DFT results

GeO8Si2Sn (P1, no. 1) by PBE+D3(BJ) => E_mix (ref. SnSiO4 and GeSiO4, both C2) -5.129 meV per atom